Computed values

We ran ωB97X-D3(BJ) on the gas-phase oxidative addition Rh(C2H4)2(acac) + CH3CH2I → Rh(C2H4)2(C2H5)(acac)I (acac: acetylacetonate) and found that its net atomic charge of Rh in the product from Hirshfeld population analysis is 0.42 e.
We ran ωB97X-D3(BJ) on the gas-phase oxidative addition Rh(MeCp) + CH3CH2I → Rh(C2H5)(MeCp)I and found that its net atomic charge of Rh in the product from Hirshfeld population analysis is 0.32 e.
When the gas-phase oxidative-addition pathway from Rh(CH2CHCH2)(CO)2 + HF to RhH(CH2CHCH2)F(CO)2 is calculated with ωB97X-D3(BJ) (remark: the path may end in a higher isomer of the product), the net atomic charge of Rh in the product from Hirshfeld population analysis is 0.36 e.